Computed values

## a-InGaZnO4, Ga atom (bonded to 4 O; 3.18 Å from the defect) at an O vacancy (charge 0; the missing O was bonded to 1 Ga and 2 Zn; nearest metals Ga at 1.5 Å, Zn at 1.5 Å, Zn at 2.2 Å, Ga at 3.2 Å and Ga at 3.6 Å)
LAK on r2SCAN geometries results
remark: such values missed their lab check; a learned potential made the glass
⁷¹Ga C_Q: -26.4 MHz

## amorphous indium gallium zinc oxide with an atomic ratio of In:Ga:Zn = 2:1:2, Ga atom (bonded to 4 O; 3.69 Å from the defect) at an O vacancy (charge +2; the missing O was bonded to 2 In, 1 Ga and 1 Zn; nearest metals Zn at 2.0 Å, Ga at 2.4 Å, In at 2.4 Å, In at 2.4 Å and Zn at 3.2 Å)
LAK on r2SCAN geometries results
remark: such values missed their lab check; a learned potential made the glass; includes a lasting rearrangement of the glass
⁷¹Ga C_Q: 10.4 MHz